Computed values

Crystal  Case  Functional  Remark  Result
amorphous In$_2$O$_3$ with an amorphous HfO$_2$ overlayer  O atom (bonded to 1 S at 1.64 Å and 2 Hf at 2.10 to 2.29 Å; bonded to the added S; 1.7 Å into the amorphous HfO2 from the interface) at an O vacancy with added S (charge +2; 2.6 Å into the amorphous HfO2 from the interface) in a stack  r2SCAN ΔSCF on HSE06 geometries  atoms' shifts narrowly missed their lab check; one small model of the interface; includes a wider rearrangement of the stack; includes this model's interface dipole  core-level O 1s binding-energy shift (relative to the mean line inside the amorphous In2O3 without the defect) 2.00 eV
amorphous InGaZnO$_4$ with an amorphous SiO$_2$ overlayer  O atom (bonded to 1 H at 0.97 Å, 1 Ga at 1.89 Å and 1 In at 2.22 Å; bonded to the added H; 6.3 Å into the amorphous InGaZnO4 from the interface) at C on O's site with added H (charge +7; 4.5 Å into the amorphous InGaZnO4 from the interface) in a stack  HSE06 ΔSCF  atoms' shifts narrowly missed their lab check; one small model of the interface; includes a wider rearrangement of the stack; an unsure alignment; atoms move off their sites  core-level O 1s binding-energy shift (relative to the same atom without the defect) 2.00 eV